| formula | symmetry | system | functional | remark | result | experiment |
|---|---|---|---|---|---|---|
| Ga3 In2 P1 Sb4 | #160 | (11-20) facet, 4.3 Å thin film | HSE12s+SOC | - | ionization potential 5.37 eV | - |
| monoclinic germania | - | (001) facet, 7.0 Å thin film | MS-B86bl | - | ionization potential 7.67 eV | - |
| Ba1 Ga1 Pd2 | #194 | (10-10) facet, 3.8 Å thin film | HSE06 | - | work function Φ 2.67 eV | - |
| copper(I) oxide (Cu2O) | #224 | In substitutional on Cu, 1 out of 32 | r²SCANh | - | calculated largest energy gap near the Fermi level 1.621 eV; calculated gap between the highest occupied and lowest unoccupied levels 1.621 eV | undoped Cu2O (Pn-3m): band gap = 2.2 eV (direct) |
| Al1 Ru3 Ta4 | #123 | - | PET-OMAD-S (machine-learned potential) | - | V/N 15.8 Å3/atom | - |
| C1 Ni1 Pt1 Y2 | #123 | neutral C vacancy, cell size N_atoms = 30 | N12 | - | DOS within ~0.4 eV of E_F 0.568 states/eV per atom | - |
| Zn8S5Te3 | Cm | neutral S vacancy (site 4 of 5), 32-atom cell, from the pure elements | PBEsol | doubtful: it relaxed to a cell whose proportions differ from the given one's by over 8% | formation energy 3.51 eV | - |
| perovskite cadmium metastannate | - | Au substitutional on Cd, 1 out of 8 | r2SCAN | - | energy of substitution 4.06 eV | - |
| Ba1 F6 Re1 | #166 | (11-20) facet, 3.7 Å thin film | r²SCAN+rVV10 | - | ionization potential 5.68 eV | - |
| Ba1 La1 N1 O1 | #26 | neutral La vacancy, 32-atom supercell, referenced to the pure elements | HSE06 | doubtful: it includes the strain energy of another functional's geometry | formation energy 7.66 eV | - |
| Ti2ZnSn | I4/mmm | (100) surface, 4.0 Å film | r2SCAN | - | avg. NN distance r_NN 2.772 Å; vertical distance between the film's topmost and bottommost nuclei 2.472 Å; shortest interatomic distance d_min 2.734 Å | - |
| ordered HfSe1.25S0.75 | #6 | - | RS-DDH | - | calculated band gap 1.08 eV | - |
| ordered MoS1.5Te0.5 | #12 | neutral Mo-on-Te antisite, cell size N_atoms = 24 | r²SCAN+rVV10 | - | mean outward relaxation of the nearest neighbours around the defect -0.056 Å; largest host-atom relaxation distance 0.089 Å | - |
| Hf2PdAl3 | P63/mmc | - | HSE06 | - | DOS within ~0.4 eV of E_F 0.604 states/eV per atom | - |
| Cd2 Mg1 Te3 | #4 | - | r2SCAN | - | cell parameter a 4.618 Å; unit-cell parameter b 7.552 Å; lattice parameter c 12.19 Å | - |
| Ga3 Zr5 | - | film with its surfaces parallel to the (101) planes, ~7 Å thick, outermost Ga replaced by In | LDA | - | work function Φ 4.10 eV | - |
| As1 Cu1 Pd1 Sb1 Sr1 | #129 | (100) facet, 4.5 Å thin film | r2SCAN | doubtful | DOS within ~0.2 eV of E_F 0.422 states/eV per atom | - |
| scheelite gadolinium vanadate | - | (001) facet, 5.6 Å thin film | PBEsol | - | ionization potential 7.17 eV | - |
| Au4 Sn1 Sr1 | #216 | La substitutional on Sr, 1 out of 4 | r2SCAN | - | cell parameter a 8.022 Å; mean distance between the dopant and its 16 nearest neighbours 3.362 Å; relative change in mean atomic volume -0.028 % | - |
| Al1 Ba3 O5 | #140 | Cd substitutional on Al, 1 out of 8 | r2SCAN | - | cell parameter a 7.224 Å; lattice parameter c 11.79 Å; mean distance between the dopant and its 4 nearest neighbours 2.054 Å; relative change in mean atomic volume 1.023 % | - |
| YGa3Al2 | P-3m1 | (11-20) surface, 11.3 Å film | r2SCAN | - | avg. NN distance r_NN 2.714 Å; vertical distance between the film's topmost and bottommost nuclei 9.179 Å; shortest interatomic distance d_min 2.583 Å | - |
| Fe1 Pt1 Sb2 Ti2 | #122 | - | PBEsol | without LO-TO splitting | highest-frequency Γ mode without LO–TO splitting 289 1/cm | - |
| Al3 Ir1 | #62 | (010) facet, 11.5 Å thin film | PBEsol | - | DOS within ~0.2 eV of E_F 0.350 states/eV per atom | - |
| V2Al2B | Amm2 | - | TM | doubtful: it includes the strain energy of another functional's geometry | heat of formation -0.09 eV/atom | - |
| Ta5Mo2 | I4/mmm | (101) surface, 9.6 Å film | r²SCAN+SOC | doubtful: it includes the strain energy of another functional's geometry | γ_surf 3.05 J m-2 | - |
| Bi1 Mg2 O6 P1 | #63 | S substitutional on O (4-fold site), 1 out of 24 | WC | doubtful: it includes the strain energy of another functional's geometry | energy of substitution 3.64 eV | - |
| Ga1 Rh1 Ru1 Ta1 | #119 | (100) facet, 8.2 Å thin film | r2SCAN | - | γ_surf 2.55 J m-2 | - |
| YAuSi | P63mc | neutral Si vacancy, 24-atom cell, from the pure elements | PBEsol | - | formation energy 2.00 eV | - |
| Gd3Ag3Si2Ge | P-62m | - | SevenNet-0 (machine-learned potential) | - | heat of formation -0.62 eV/atom | - |
| Ir1 Ru3 | #187 | (11-20) facet, 8.1 Å thin film | vdW-DF-cx | doubtful: it includes the strain energy of another functional's geometry | γ_surf 4.20 J m-2 | - |
| ordered Mg0.75Zn0.25Au | #123 | (110) facet, 4.6 Å thin film | r2SCAN | - | work function Φ 4.11 eV | - |
| Al5 Mo1 | #167 | - | LDA | - | DOS within ~0.4 eV of E_F 0.261 states/eV per atom | - |